- α-cristobalite SiO₂(101) surface with 4.9 single silanol groups per nm², band of the Si-O stretch of O bonded to Al and Si (mixed with the bend of OH bonded to Al and Si; one mode per cell) at the reacting site after the step O-SiMe3* + AlMe2(OiPr) → O-AlMe(OiPr)* + SiMe4 (earlier: SiMe3(NMe2) binds at O-H and loses NMe2 as HNMe2), 1.6 nm² cell: rev-vdW-DF2 (remark: not checked against measurements; the product may have lower forms) infrared intensity (per cell, field normal to the surface) 130 km/mol
- Si(110)–H surface, band of the bend of GeH bonded to three Si (4 modes per cell) at the reacting site before the step H* + H* → H2(g) (at two top atoms that face each other across a trough (Ge-H and Ge-H)), 1.3 nm² cell: GGA-PBEsol (remark: not checked against measurements) infrared intensity (per cell, field normal to the surface) 1.4 km/mol
- β-Si3N4(0001) with 6.0 NH2 and 6.0 NH per nm², band of the wag of H bonded to two B (mixed with the twist of BH2 bonded to B and N; wag of BH2 bonded to B and N; one mode per cell) at the reacting site after the step N-H* + B2H6 → N-B2H5* + H2, 1.5 nm² cell: GGA-PBEsol (remark: not checked against measurements; the product may have lower forms) infrared intensity (per cell, field normal to the surface) 0.2 km/mol
- a-InGaZnO₄ (6.9 OH/nm²), band of the O-H stretch of weakly hydrogen-bonded OH bonded to Ga and In (one mode per cell) at the reacting site before the step O-H* + O-Si(SiCl3)Cl2* → (O)2Si(SiCl3)Cl* + HCl (earlier: Si2Cl6 binds at O-H and loses Cl as HCl; SiCl3 = trichlorosilyl), 1.2 nm² cell: GGA-PBEsol (remark: not checked against measurements; one small patch, and a learned potential made the glass; rough, from few k-points) infrared intensity (per cell, summed over both in-plane directions) 470 km/mol